{"formula": "Zr2GeC MAX phase", "xc": "r²SCAN", "ε_2 at 3 eV excluding the intraband (Drude) term": 13, "ε_2 at 5 eV excluding the intraband (Drude) term": 8.3}
{"formula": "Al3Sr2Si4", "sg": "Cmce", "xc": "r²SCAN", "ε_2 at 3 eV excluding the intraband (Drude) term": 20, "ε_2 at 5 eV excluding the intraband (Drude) term": 6.5}
{"formula": "SrBiC2O6", "sg": "C2/c", "xc": "r²SCAN", "ε_2 at 0.5 eV excluding the intraband (Drude) term": 0.29, "ε_2 at 0.75 eV excluding the intraband (Drude) term": 0.06, "ε_2 at 1 eV excluding the intraband (Drude) term": 0.03, "ε_2 at 1.25 eV excluding the intraband (Drude) term": 0.02, "ε_2 at 1.5 eV excluding the intraband (Drude) term": 0.01, "ε_2 at 2 eV excluding the intraband (Drude) term": 0.01}
{"formula": "Ag2Ca5Ge", "sg": "I4/mcm", "xc": "r²SCAN", "ε_2 at 0.5 eV excluding the intraband (Drude) term": 86, "ε_2 at 0.75 eV excluding the intraband (Drude) term": 46, "ε_2 at 1 eV excluding the intraband (Drude) term": 25, "ε_2 at 1.25 eV excluding the intraband (Drude) term": 16, "ε_2 at 1.5 eV excluding the intraband (Drude) term": 14, "ε_2 at 2 eV excluding the intraband (Drude) term": 13}
{"formula": "Ag4Mg8Ba", "sg": "I4/mmm", "xc": "r²SCAN", "ε_2 at 3 eV excluding the intraband (Drude) term": 6.7, "ε_2 at 5 eV excluding the intraband (Drude) term": 2.6}
{"formula": "TlSe-type GaInSe2", "xc": "r²SCAN+rVV10", "ε_2 at 3 eV excluding the intraband (Drude) term": 12, "ε_2 at 5 eV excluding the intraband (Drude) term": 11}
{"formula": "SrRuGa3", "sg": "C2/m", "xc": "r²SCAN", "ε_2 at 0.5 eV excluding the intraband (Drude) term": 8.9, "ε_2 at 0.75 eV excluding the intraband (Drude) term": 12, "ε_2 at 1 eV excluding the intraband (Drude) term": 18, "ε_2 at 1.25 eV excluding the intraband (Drude) term": 18, "ε_2 at 1.5 eV excluding the intraband (Drude) term": 16, "ε_2 at 2 eV excluding the intraband (Drude) term": 21}
{"formula": "Sm5Ga3", "sg": "P4/ncc", "xc": "r²SCAN", "ε_2 at 3 eV excluding the intraband (Drude) term": 9.8, "ε_2 at 5 eV excluding the intraband (Drude) term": 8.1}
{"formula": "La2Sc2Pt2O", "sg": "I4/mmm", "xc": "r²SCAN", "ε_2 at 0.5 eV excluding the intraband (Drude) term": 72, "ε_2 at 0.75 eV excluding the intraband (Drude) term": 31, "ε_2 at 1 eV excluding the intraband (Drude) term": 22, "ε_2 at 1.25 eV excluding the intraband (Drude) term": 23, "ε_2 at 1.5 eV excluding the intraband (Drude) term": 17, "ε_2 at 2 eV excluding the intraband (Drude) term": 15}
{"formula": "NbPtGa", "sg": "P63/mmc", "xc": "r²SCAN", "ε_2 at 3 eV excluding the intraband (Drude) term": 13, "ε_2 at 5 eV excluding the intraband (Drude) term": 12}
{"formula": "Ti2CrPt", "sg": "P4/mmm", "xc": "r²SCAN", "ε_2 at 3 eV excluding the intraband (Drude) term": 20, "ε_2 at 5 eV excluding the intraband (Drude) term": 11}
{"formula": "Au8Ag3Sr", "sg": "R3m", "xc": "r²SCAN", "ε_2 at 0.5 eV excluding the intraband (Drude) term": 93, "ε_2 at 0.75 eV excluding the intraband (Drude) term": 46, "ε_2 at 1 eV excluding the intraband (Drude) term": 35, "ε_2 at 1.25 eV excluding the intraband (Drude) term": 34, "ε_2 at 1.5 eV excluding the intraband (Drude) term": 25, "ε_2 at 2 eV excluding the intraband (Drude) term": 9.5}
{"formula": "IrNi4La", "sg": "Cmmm", "xc": "r²SCAN", "ε_2 at 0.5 eV excluding the intraband (Drude) term": 74, "ε_2 at 0.75 eV excluding the intraband (Drude) term": 57, "ε_2 at 1 eV excluding the intraband (Drude) term": 46, "ε_2 at 1.25 eV excluding the intraband (Drude) term": 38, "ε_2 at 1.5 eV excluding the intraband (Drude) term": 34, "ε_2 at 2 eV excluding the intraband (Drude) term": 26}
{"formula": "Pd7As", "sg": "Fm-3m", "xc": "r²SCAN", "ε_2 at 0.5 eV excluding the intraband (Drude) term": 109, "ε_2 at 0.75 eV excluding the intraband (Drude) term": 70, "ε_2 at 1 eV excluding the intraband (Drude) term": 55, "ε_2 at 1.25 eV excluding the intraband (Drude) term": 54, "ε_2 at 1.5 eV excluding the intraband (Drude) term": 40, "ε_2 at 2 eV excluding the intraband (Drude) term": 27}
{"formula": "ScNbC2", "sg": "P63/mmc", "xc": "r²SCAN", "ε_2 at 3 eV excluding the intraband (Drude) term": 6.8, "ε_2 at 5 eV excluding the intraband (Drude) term": 12}
{"formula": "Rh2Zr6N", "sg": "C2/m", "xc": "r²SCAN", "ε_2 at 0.5 eV excluding the intraband (Drude) term": 68, "ε_2 at 0.75 eV excluding the intraband (Drude) term": 51, "ε_2 at 1 eV excluding the intraband (Drude) term": 41, "ε_2 at 1.25 eV excluding the intraband (Drude) term": 31, "ε_2 at 1.5 eV excluding the intraband (Drude) term": 28, "ε_2 at 2 eV excluding the intraband (Drude) term": 22}
{"formula": "AuMg5", "sg": "P-62m", "xc": "r²SCAN", "ε_2 at 3 eV excluding the intraband (Drude) term": 5.1, "ε_2 at 5 eV excluding the intraband (Drude) term": 1.5}
{"formula": "Zn2OsSc3", "sg": "Cmmm", "xc": "r²SCAN", "ε_2 at 0.5 eV excluding the intraband (Drude) term": 79, "ε_2 at 0.75 eV excluding the intraband (Drude) term": 30, "ε_2 at 1 eV excluding the intraband (Drude) term": 16, "ε_2 at 1.25 eV excluding the intraband (Drude) term": 8.3, "ε_2 at 1.5 eV excluding the intraband (Drude) term": 9.2, "ε_2 at 2 eV excluding the intraband (Drude) term": 18}
{"formula": "In3Pt4Mg", "sg": "I4/mmm", "xc": "r²SCAN", "ε_2 at 0.5 eV excluding the intraband (Drude) term": 28, "ε_2 at 0.75 eV excluding the intraband (Drude) term": 17, "ε_2 at 1 eV excluding the intraband (Drude) term": 18, "ε_2 at 1.25 eV excluding the intraband (Drude) term": 17, "ε_2 at 1.5 eV excluding the intraband (Drude) term": 13, "ε_2 at 2 eV excluding the intraband (Drude) term": 9.6}
{"formula": "Sr2N (strontium subnitride)", "sg": "R-3m", "xc": "r²SCAN+rVV10", "ε_2 at 3 eV excluding the intraband (Drude) term": 5.9, "ε_2 at 5 eV excluding the intraband (Drude) term": 2.5}
{"formula": "Au4Sr3", "sg": "R-3", "xc": "r²SCAN", "ε_2 at 3 eV excluding the intraband (Drude) term": 7.8, "ε_2 at 5 eV excluding the intraband (Drude) term": 4.7}
{"formula": "Pd3ZrGe2", "sg": "Pmc21", "xc": "r²SCAN", "ε_2 at 3 eV excluding the intraband (Drude) term": 15, "ε_2 at 5 eV excluding the intraband (Drude) term": 8.8}
{"formula": "CaFeO3 (calcium ferrate(IV))", "sg": "Imma", "xc": "r²SCAN+U", "ε_2 at 0.5 eV excluding the intraband (Drude) term": 3.8, "ε_2 at 0.75 eV excluding the intraband (Drude) term": 4.2, "ε_2 at 1 eV excluding the intraband (Drude) term": 5.7, "ε_2 at 1.25 eV excluding the intraband (Drude) term": 7.9, "ε_2 at 1.5 eV excluding the intraband (Drude) term": 7.8, "ε_2 at 2 eV excluding the intraband (Drude) term": 4.5}
{"formula": "PtZrH", "sg": "P4/nmm", "xc": "r²SCAN", "ε_2 at 0.5 eV excluding the intraband (Drude) term": 7.4, "ε_2 at 0.75 eV excluding the intraband (Drude) term": 6.1, "ε_2 at 1 eV excluding the intraband (Drude) term": 9.7, "ε_2 at 1.25 eV excluding the intraband (Drude) term": 9.9, "ε_2 at 1.5 eV excluding the intraband (Drude) term": 11, "ε_2 at 2 eV excluding the intraband (Drude) term": 15}
{"formula": "MgZr2Sn", "sg": "P4/mmm", "xc": "r²SCAN", "ε_2 at 3 eV excluding the intraband (Drude) term": 12, "ε_2 at 5 eV excluding the intraband (Drude) term": 12}
{"formula": "Cu2PSe4", "sg": "I-42m", "xc": "r²SCAN", "ε_2 at 0.5 eV excluding the intraband (Drude) term": 13, "ε_2 at 0.75 eV excluding the intraband (Drude) term": 3.5, "ε_2 at 1 eV excluding the intraband (Drude) term": 4.9, "ε_2 at 1.25 eV excluding the intraband (Drude) term": 2.2, "ε_2 at 1.5 eV excluding the intraband (Drude) term": 1.5, "ε_2 at 2 eV excluding the intraband (Drude) term": 3.5}
{"formula": "Cr2MoW", "sg": "P4/mmm", "xc": "r²SCAN", "ε_2 at 3 eV excluding the intraband (Drude) term": 28, "ε_2 at 5 eV excluding the intraband (Drude) term": 18}
{"formula": "Al2Pd8Ge", "sg": "C2/m", "xc": "r²SCAN", "ε_2 at 0.5 eV excluding the intraband (Drude) term": 82, "ε_2 at 0.75 eV excluding the intraband (Drude) term": 49, "ε_2 at 1 eV excluding the intraband (Drude) term": 29, "ε_2 at 1.25 eV excluding the intraband (Drude) term": 23, "ε_2 at 1.5 eV excluding the intraband (Drude) term": 19, "ε_2 at 2 eV excluding the intraband (Drude) term": 16}
{"formula": "Sn4PdAs2", "sg": "C2/m", "xc": "r²SCAN+rVV10", "ε_2 at 3 eV excluding the intraband (Drude) term": 17, "ε_2 at 5 eV excluding the intraband (Drude) term": 7.4}
{"formula": "Sn3Rh4ScSr2", "sg": "P-4m2", "xc": "r²SCAN", "ε_2 at 0.5 eV excluding the intraband (Drude) term": 62, "ε_2 at 0.75 eV excluding the intraband (Drude) term": 37, "ε_2 at 1 eV excluding the intraband (Drude) term": 27, "ε_2 at 1.25 eV excluding the intraband (Drude) term": 26, "ε_2 at 1.5 eV excluding the intraband (Drude) term": 20, "ε_2 at 2 eV excluding the intraband (Drude) term": 14}
{"formula": "Cu2Pt3Fe2", "sg": "Cmmm", "xc": "r²SCAN", "ε_2 at 3 eV excluding the intraband (Drude) term": 16, "ε_2 at 5 eV excluding the intraband (Drude) term": 5.5}
{"formula": "CaLaIn2", "sg": "P4/mmm", "xc": "r²SCAN", "ε_2 at 0.5 eV excluding the intraband (Drude) term": 22, "ε_2 at 0.75 eV excluding the intraband (Drude) term": 23, "ε_2 at 1 eV excluding the intraband (Drude) term": 27, "ε_2 at 1.25 eV excluding the intraband (Drude) term": 32, "ε_2 at 1.5 eV excluding the intraband (Drude) term": 30, "ε_2 at 2 eV excluding the intraband (Drude) term": 22}